Simulation summary

| crystal | space group | case | functional | remark | result |
|---|---|---|---|---|---|
| 4H-silicon carbide | P6<sub>3</sub>mc | C-on-Si antisite defect paired with a P dopant on a Si site (C<sub>Si</sub>–P<sub>Si</sub>), 4H polytype, charge +1, C1 symmetry, local vibrational mode: the highest of 7, mostly of atoms other than the defect's C and P, in a phonon gap | r2SCAN meta-GGA | - | fraction of the mode's kinetic energy on one C atom 1.68 Å from the defect C (larger fraction of 2 such atoms) 0.17; fraction of the mode's kinetic energy on one C atom 1.67 Å from the defect C atom 0.11; fractional contribution to the mode kinetic energy from the lesser contributor of 2 carbon atoms 1.68 Å from the defect's carbon 0.08; kinetic energy fraction of the mode localized on a C neighbor at 1.81 Å from the defect P 0.05; fraction of the mode's kinetic energy on one C atom 1.72 Å from the defect C atom 0.04; kinetic energy fraction of the mode localized on a C neighbor at 1.84 Å from the defect P 0.04 |
| wurtzite GaN | P63mc | interstitial N next to interstitial N, charge +2, Cs symmetry, local vibrational mode: the 8th highest of 8 found about its light atoms, in a phonon gap | r2SCAN meta-GGA | the defect has a further local mode, which wasn't calculated | mode kinetic energy fraction on one of the two defect N atoms 0.23; E<sub>kin</sub>(atom)/E<sub>kin</sub>(mode) for the other of the two N atoms in the defect 0.15; modal KE fraction (nearby Ga, higher value of 2) 0.07; squared amplitude of the normalized mass-weighted eigenvector on a nearby Ga atom (smaller value of 2 such atoms) 0.07; fractional contribution to the kinetic energy of the mode from one nitrogen atom located 1.36 Å from the defect nitrogen 0.03; fractional contribution to the kinetic energy of the mode from one nitrogen atom located 1.34 Å from the defect nitrogen 0.02 |
| alpha-quartz silica | - | C dopant on a Si site paired with a Hf dopant on a Si site (C<sub>Si</sub>–Hf<sub>Si</sub>), charge +1, C1 symmetry, local vibrational mode: the highest of 2, mainly a stretch of O-C | r2SCAN meta-GGA | - | kinetic energy distribution (KED) fraction for the C atom in the defect 0.68; mode kinetic energy fraction on O at 1.25 Å from the defect's C 0.25; mode kinetic energy fraction on O at 1.28 Å from the defect's C 0.04; inclination to the c axis of the motion of the carbon atom in the defect 52 deg |
| diamond cubic silicon | - | substitutional Bi impurity paired with a H interstitial defect (Bi<sub>Si</sub>–H<sub>i</sub>), charge 0, C3v symmetry, local vibrational mode: the 2nd highest of 2, a bend or wag of H across its bond to Si, 2-fold degenerate | r2SCAN meta-GGA | - | kinetic energy distribution (KED) fraction for the H atom in the defect 0.98 |